Computed values

Q: What does DD-r2SCAN give for a substitutional ruthenium impurity at the hafnium site in m-HfO$_{2}$ (total magnetization (μB): 2 for q = 0, 1 for q = -1)?
A: The (0/1-) thermodynamic transition level above the valence band edge is 3.17 eV and the (0/1-) thermodynamic transition level below the conduction band edge is 3.41 eV.

Task: estimate the PBE0-D3(BJ)//ωB97X-D3(BJ) result for the gas-phase silylation reaction SiH$_{3}$N(CH$_{3}$)$_{2}$ + SiH$_{2}$Cl$_{2}$ → SiH$_{3}$SiHCl$_{2}$ + HN(CH$_{3}$)$_{2}$ (remark: not checked against measurements).
Answer: heat of reaction ΔH at 298 K 36.1 kJ/mol